Simulation summary

| Crystal | Symmetry | Case | Theory | Remark | Result |
|---|---|---|---|---|---|
| clean GaAs(110) | - | C atom (bonded to H, 2 C and Pt) of intact adsorbed Pt(MeCp)Me3, coverage 0.74 per nm² | PBEsol ΔSCF on r²SCAN+rVV10 geometries | not checked against measurements; partly dissociated, with a bond stretched by over 18% | core-level C 1s binding-energy shift (relative to C bonded to H, 2 C and Pt in gaseous Pt(MeCp)Me3, 1.42, 1.43 and 2.33 Å from its heavy neighbours) -1.14 eV |
| HCOOH(ads) → COOH(ads) + H(ads) on Mo(110) at a (CH3)3CN precoverage of 1.7 nm⁻² | - | 1.75 nm² cell | harmonic transition-state theory on rev-vdW-DF2 | this method missed its lab check on clean surfaces' barriers | log10 of the forward rate coefficient in s⁻¹ at 200 °C 11.0; log10 of the forward rate coefficient in s⁻¹ at 300 °C 11.5; log10 of the forward rate coefficient in s⁻¹ at 400 °C 11.8; lg(k_rev/s⁻¹) at 300 °C, site-normalised, unit coverages 5.1 |
| Al1 In1 P2 | P-4m2 | Al-site Mn (Mn_Al), with the pure elements as reservoirs | HSE | a hybrid suits this metal reservoir poorly; not checked against measurements | formation energy ΔEf with the Fermi level at the center of the bandgap 0.27 eV; favoured charge state with the Fermi energy at the middle of the band gap -1 e; defect formation energy of the 0 charge state for EF at the valence band edge 1.09 eV; defect formation energy of the -1 charge state for EF at the valence band edge 1.41 eV |
| tetragonal rutile tin dioxide | - | O-site C (C_O), net spin 1 μB at charge +5 and 0 μB at charge +4, in a metastable form at charge +5 | r²SCAN | it has rearranged away from the named sites; one charge is never the lowest (negative U); the same atoms are lower as another defect; an unsure charge correction; one charge would lose its carrier to a band; such barriers missed their lab check, and real ones can be far lower | classical hole capture barrier at charge +4 from the configuration coordinate diagram 0.47 eV |
| cubic BAs | F-43m | Bi on B's site, net spin 0 μB at charge +2 and 1 μB at charge +1 | r²SCAN | such values missed their lab check | structural relaxation energy of the q = +2 state from the atomic positions of the q = +1 state 0.08 eV; HR factor, q = +2, starting at the q = +1 geometry 2.3; effective harmonic phonon energy of the q = +2 potential energy curve in the +2/+1 configuration coordinate diagram 34 meV; structural relaxation energy of the q = +1 state from the atomic positions of the q = +2 state 0.08 eV; HR factor, q = +1, starting at the q = +2 geometry 2.3; effective harmonic phonon energy of the q = +1 potential energy curve in the +2/+1 configuration coordinate diagram 33 meV |
| CH3OH(ads) → CH2OH(ads) + H(ads) on Ru(0001) at a CH2CHCHCH2 precoverage of 2.0 nm⁻² | - | 1.02 nm² cell | harmonic transition-state theory on r²SCAN+rVV10//rev-vdW-DF2 | the same calculation in rev-vdW-DF2 missed its lab check on clean surfaces' barriers | log10 of the forward rate coefficient in s⁻¹ at 200 °C 5.9; log10 of the forward rate coefficient in s⁻¹ at 300 °C 7.0; log10 of the forward rate coefficient in s⁻¹ at 400 °C 7.8; lg(k_rev/s⁻¹) at 300 °C, site-normalised, unit coverages 4.4 |
| pseudomorphic Si0.5Ge0.5 on Si(001) | - | Ge atom (bonded to 3 Si at 2.40 to 2.49 Å; 2.1 Å from the defect's centre; 7.8 Å into the Si0.5Ge0.5 from the other interface) at a Si vacancy (charge -1; spin moment 1 μB; 7.7 Å into the Si0.5Ge0.5 from the interface) in a stack | r²SCAN ΔSCF on HSE06 geometries | atoms' shifts narrowly missed their lab check; one small model of the interface; the mean of any spin-split line | Ge 2p core-level shift relative to the mean binding energy inside defect-free Si0.5Ge0.5 -0.86 eV |
| initially bare wurtzite ZnO(10-10), then modified (O replaced by 2 F: 4.5 per nm²) | - | recoil ejection of ZnF from the surface, kick along the outward normal to the group ZnF as a whole with ligands that it shared with its neighbours, which has 1 Zn-O, 4 Zn-F and 1 F-Zn bonds to the surface and whose Zn lies 0.88 Å below the highest atom, 1.34 nm² cell at 0 K, one trajectory after a recoil of 7.219 eV, the departing fragment being the kicked atoms with any ligands that hung on them, less any that have broken away | r²SCAN molecular dynamics | may be off, as the trajectory didn't conserve energy well | sphere-projected magnetic moment of the leaving fragment at 14.16 fs 0.00 μ_B; sphere-projected magnetic moment of the leaving fragment at 27.95 fs 0.00 μ_B; sphere-projected magnetic moment of the leaving fragment at 42.36 fs 0.00 μ_B; sphere-projected magnetic moment of the leaving fragment at 58.47 fs 0.00 μ_B; sphere-projected magnetic moment of the leaving fragment at 79.42 fs 0.00 μ_B; sphere-projected magnetic moment of the leaving fragment at 100.42 fs 0.00 μ_B |
| sinoite (disilicon dinitride oxide) | - | complex formed by O-site F and Si-site P (F_O–P_Si), charge -1, spin 1/2, about C1 symmetry, nucleus: F with 1 Si at 1.59 Å, part of the defect, 3.33 Å from the atom with the most spin | r²SCAN on HSE06 geometries | this charge is never the stable one | spin-up minus spin-down electron count in the atom's Voronoi cell 0.000 electrons |
| gas-phase protonolysis TS for ReF6 + H2O2 → Re(OOH)F5 + HF | - | doublet path | ωB97X-D3(BJ) | - | imaginary frequency ν‡ (absolute value) 232 cm⁻¹; Hirshfeld charge of the first reactant fragment -0.10 e; net spin population (α − β) on the first reactant moiety 0.99 |
| protolytic cleavage of a ligand from InCl3 by (CH3)2NNH2 yielding In(CH3N(CH3)NH)Cl2 and HCl in the gas phase | - | - | collision-limit rate theory on CCSD(T)//ωB97X-D3(BJ) | the same calculation in ωB97M-V missed its lab check on rates; no saddle was found, and the real rate may be far lower; the pair may be trapped as a complex | log10 of an upper limit on the rate constant (cm³ molecule⁻¹ s⁻¹) at 100 °C in the high-pressure limit -20.5; log10 of an upper limit on the rate constant (cm³ molecule⁻¹ s⁻¹) at 200 °C in the high-pressure limit -18.3; log10 of an upper limit on the rate constant (cm³ molecule⁻¹ s⁻¹) at 300 °C in the high-pressure limit -16.9; log10 of an upper limit on the rate constant (cm³ molecule⁻¹ s⁻¹) at 400 °C in the high-pressure limit -15.9 |
| gaseous BH2(OtBu) | - | name: (tert-butoxy)borane | G0W0@ωB97X-D3(BJ)//ωB97X-D3(BJ) | - | binding energy of the occupied level numbered 1 from the HOMO, degenerate sets counted once 10.9 eV; binding energy of the occupied level numbered 2 from the HOMO, degenerate sets counted once 11.5 eV; binding energy of the occupied level numbered 3 from the HOMO, degenerate sets counted once 12.3 eV; binding energy of the occupied level numbered 4 from the HOMO, degenerate sets counted once 13.1 eV; binding energy of the occupied level numbered 5 from the HOMO, degenerate sets counted once 13.5 eV; binding energy of the occupied level numbered 6 from the HOMO, degenerate sets counted once 13.5 eV |
| wurtzite gallium nitride | P63mc | complex formed by Ga-site Mn and a N self-interstitial (Mn_Ga–N_i), charge -1, spin 2, about Cs symmetry, nucleus: Ga with 4 N at 1.85 to 1.94 Å, 3.36 Å from the atom with the most spin, mean of 2 alike | DD-PBE0 on HSE06 geometries | the isotropic part lacks core polarization | A_iso(⁶⁹Ga) 15.2 MHz; b(⁶⁹Ga) (axial hf term, A∥ = a + 2b) 1.00 MHz |
| protolytic elimination of HCl from MoCl3I + HI to form MoCl2I2 in the gas phase | - | - | transition-state theory with Eckart tunneling on PW6B95-D3(BJ)//ωB97X-D3(BJ) | the same calculation in ωB97M-V missed its lab check on rates; part of the path wasn't followed, so the barrier may be higher | decadic logarithm of the reaction rate constant in cm³ per molecule per second at 100 °C in the high-pressure limit -20.0; decadic logarithm of the reaction rate constant in cm³ per molecule per second at 200 °C in the high-pressure limit -18.6; decadic logarithm of the reaction rate constant in cm³ per molecule per second at 300 °C in the high-pressure limit -17.7; decadic logarithm of the reaction rate constant in cm³ per molecule per second at 400 °C in the high-pressure limit -17.0 |
| β-silicon nitride | - | complex formed by H at an interstitial site and H at an interstitial site (H_i–H_i), net spin 1 μB at charge -1 and 0 μB at charge -2, in a metastable form at charge -2 | r²SCAN | one charge is never the lowest (negative U); the pair isn't bound at some charges; such barriers missed their lab check, and real ones can be far lower | classical electron-capture energy barrier from the crossing of the configuration-coordinate curves, initial charge -1 0.38 eV |
| the gas-phase ligand exchange ReCl5 + SiH2Cl2 → ReHCl4 + SiHCl3 | - | - | r²SCAN-D4//ωB97X-D3(BJ) | not checked against measurements; strong spin-orbit coupling is left out | heat of reaction ΔH at 298 K -26.6 kJ mol⁻¹ |
| AlF3* dissociation to AlF2* + F* at the (111) surface of platinum | - | - | rev-vdW-DF2 | this method puts whole depositions too far uphill | reaction energy for separately adsorbed reactants and products 1.16 eV |
| free-standing (-111) slab of monoclinic (P21/c) Hf0.5Zr0.5O2 with 6 cation layers | - | Hf and Zr in alternate planes, bare, doped with 1 Ba for Hf and 1 O vacancy per 44 Å² cell, dopants in the middle layers | r²SCAN+rVV10 | not checked against measurements | mean effective coordination number (ECoN) of Ba 6.8; average Ba bond length 2.591 Å; mean Ba Bader charge 1.55 e; smallest separation between barium and a vacant oxygen site 1.39 Å; mean bond-vector change far from the dopant atoms 0.03 Å |
| the first transition state in the aqueous cleavage of the Si-Si bond of SiHF2-SiH3 (a cluster model of silicon) by HF with H3O⁺ | - | 3 further explicit waters, etchant at 1 mol/L, its parts already together, associative path; at this point: Si-F forms | ωB97M-V/SMD//B3LYP-D4 | - | Wiberg bond order (WBO) of the silicon–silicon bond to the leaving group 0.95; IAO atomic charge at the Si centre 1.32 e; leaving Si atom charge (IAO) 0.35 e; WBI of the forming Si–F bond 0.17 |
| metathesis reaction TaH2(CH3O)3 + BH3 → TaH3(CH3O)2 + BH2OCH3 in the gas phase | - | - | CCSD(T)//ωB97X-D3(BJ) | not checked against measurements | heat of reaction ΔH at 298 K -10.2 kJ mol⁻¹ |
| otherwise H-covered Si(110) | - | reaction C2H4(g) → C2H4* (addition to dangling bonds; one C atom bonds to each site) at two top atoms that face each other across a trough (bare Si and bare Si), 1.25 nm² cell | r²SCAN+rVV10 | the saddle may be that of another motion | distance between C and Si at the transition state, the shorter of two bonds the reaction forms 1.92 Å; distance between C and Si at the transition state, the longer of two bonds the reaction forms 3.45 Å; lower bound on the TS imaginary frequency 197 cm⁻¹ |
| hydroxylated monoclinic HfO2(-111), with 2.3 terminal OH and 2.3 bridging OH per nm² | - | Zr atom (in C4H12N2Zr; bonded to 2 N, and to 4 O of the surface) of the adsorbed product of the step O-H* + O-Zr(NMe2)3* → (O)2Zr(NMe2)2* + HNMe2 (earlier: Zr(NMe2)4 binds at O-H and loses NMe2 as HNMe2), coverage 0.76 per nm² | r²SCAN+rVV10 | the product may have lower forms | smallest bonded Zr–N distance 2.04 Å; max. Zr-N bond distance 2.28 Å; closest Zr–O contact distance to the surface 1.92 Å; longest Zr–O bond length to the surface 2.59 Å; z coordinate relative to the highest non-hydrogen atom of the slab without adsorbate 0.5 Å |
| polar o-phase (Pca21) Hf0.5Zr0.5O2 (111) layer between two grounded Pt (111) contacts | - | 6 cation planes thick, ordered alloy, fcc Pt strained to fit the film, abrupt single-domain model, polarization counted from cubic fluorite, with Nb in place of all the outermost cations and 1/2 O added for each outermost cation at its top interface, at the top electrode | TASK on r²SCAN+rVV10 geometries | the same calculation in r2SCAN+rVV10 missed its lab check; an electrode reconstructed; rough, as the potential in the film isn't linear; includes any change in the interface's bonding | change in electron Schottky barrier height on polarization reversal (P away from minus toward the electrode) -0.08 eV |
| the gas-phase dissociation Ti(SiMe3)(OMe)3 → Ti(SiMe3)(OMe)2 + OCH3 | - | - | ωB97M-V//ωB97X-D3(BJ) | not checked against measurements | bond dissociation energy at 0 K 4.33 eV |
| alpha-quartz SiO2 | P3221 | Al on Si's site next to interstitial H, net spin 1 μB at charge +1 and 0 μB at charge 0 | r²SCAN | one charge would lose its carrier to a band; depends on the cell's size; such energies were too low in their lab check | vertical transition energy for radiative electron capture, initial charge state +1 6.26 eV; vertical optical transition energy for hole ionization at q = +1 0.34 eV |
| cubic zinc sulfide | - | sulfur divacancy (V_S–V_S), charge -2, atom: S with 4 Zn at 2.30 to 2.86 Å, 3.6 Å from the defect | PBEsol ΔSCF on r²SCAN geometries | such values missed their lab check, which had only other elements | S 2p core-level shift relative to the perfect crystal -1.04 eV |
| bare Al(111) | - | reaction N2H4 → NHNH2* + H* (dissociative adsorption), 1.10 nm² cell | transition-state theory on r²SCAN+rVV10 | this method missed its lab check on barriers | log10[k(400 °C)/s⁻¹], starting from the adsorbed state 6.1 |
| gas-phase reaction of Sc(N(CH3)2)3 with atomic chlorine to form Sc(CH3NCH2)(N(CH3)2)2 and HCl | - | - | PW6B95-D3(BJ)//ωB97X-D3(BJ) | the same calculation in ωB97M-V missed its lab check on transition metals' reaction enthalpies | heat of reaction ΔH at 298 K -97.5 kJ mol⁻¹ |
| F on O's site in amorphous InGaZnO4 of low density (5.24 g/cm³) | - | at an O site originally bonded to Ga at 1.82 Å, In at 2.15 Å, In at 2.19 Å | HSE06 (relaxed in HSE06) | a learned potential made the glass; not checked against measurements; one site in one model | Fermi level, counted upwards from the conduction band minimum, at which the ion takes two electrons and parts into a neutral O vacancy and a distant ion (charge +1) 0.51 eV |
| zinc-blende GaP | F-43m | Ga on P's site, charge -1, spin 1/2, about Cs symmetry, nucleus: Ga with 4 Ga at 2.35 to 2.52 Å, part of the defect and with the most spin | r²SCAN on HSE06 geometries | the isotropic part lacks core polarization; in a test radical the isotropic part was over 25% off the all-electron value | A_iso(⁶⁹Ga) -92.3 MHz; b(⁶⁹Ga) (axial hf term, A∥ = a + 2b) 85.5 MHz |
| reaction of the OH⁻ anion with SiF3–OSiH3 (model compound for SiO2) that cleaves the Si–O linkage in water | - | 4 further explicit waters, etchant at 1 mol/L, associative path | r²SCAN-D4/SMD//B3LYP-D4 | this method missed its lab check; in ωB97M-V/SMD it lies below a neighboring minimum, so is no barrier from that side | Gibbs energy ΔG of transition state 3 (involving 2 hydrogen transfers) at 25 °C referenced to the reactants at infinite separation -28.5 kJ mol⁻¹; Gibbs free energy change at 25 °C from the separated reactants to transition state 4 (H-transfer step) -29.3 kJ mol⁻¹ |
| Ge(110), with one F on each top Ge atom | - | etch step (*Ge)(*GeF)2GeF + HF(g) → (*GeF)2GeF2 + *GeH (HF breaking the Ge-Ge back bond), 1.36 nm² cell | transition-state theory on r²SCAN+rVV10 | this method missed its lab check on barriers | log₁₀ of the barrier-crossing rate (s⁻¹ per free site) from the gas phase at 25 °C and 1 Torr -11.8; log₁₀ of the barrier-crossing rate (s⁻¹ per free site) from the gas phase at 250 °C and 1 Torr -5.3; log₁₀ of the barrier-crossing rate (s⁻¹ per free site) from the gas phase at 600 °C and 1 Torr -1.8; log base 10 of the per-second reaction rate constant of the adsorbed species at 25 °C -8.4; log base 10 of the per-second reaction rate constant of the adsorbed species at 250 °C 0.7; log base 10 of the per-second reaction rate constant of the adsorbed species at 600 °C 5.6 |